compound & symmetry & system & method & remark & result \\
\hline
ZnPt$_6$Sb & P4/mmm & neutral interstitial C, 32-atom supercell, referenced to the pure elements & PBEsol & - & E$_{form}$ 2.5 eV \\
IrRu$_5$V$_2$ & Amm2 & neutral Ir-site vacancy, 32-site supercell & OFR2 & - & density of states within about 0.4 eV of the Fermi energy 1.095 states/eV per atom \\
Pd$_9$ZrSb$_2$ & P4/mmm & neutral interstitial O, 24-atom supercell, referenced to the pure elements & LAK & doubtful: it includes the strain energy of another functional's geometry & E$_{form}$ -0.8 eV \\
NiTeO$_2$ & R$\bar{3}$m & neutral antisite Te on the Ni sublattice, 32-site supercell & PBEsol+DMFT & - & long-time d-shell moment in the paramagnet (maximum over sites) 1.871 Bohr magnetons; largest instantaneous d-shell moment m$_{inst}$ 1.909 Bohr magnetons \\
GaNi$_5$Ir$_2$ & Fmmm & - & r2SCAN & - & lowest Γ-point phonon frequency excluding acoustic modes (imaginary reported as negative) 110.2 cm-1 \\
SrBiVO5 & P-1 & - & PET-OMat-S+D3(BJ) (machine-learned potential) & - & incompressibility 40 GPa \\
Co$_2$La$_3$Ge$_4$(0 1 0) surface & C2/m & t$_{film}$ = 8.3 Å & HISS & - & WF 3.4 eV \\
ordered PbS$_{0.125}$Se$_{0.875}$ & Pmmm & neutral native S interstitial, 32-site supercell & HSE06 & - & calculated widest gap in the density of states around E$_F$ 0.778 eV; calculated E$_{gap}$ (HOMO-LUMO) 0.778 eV \\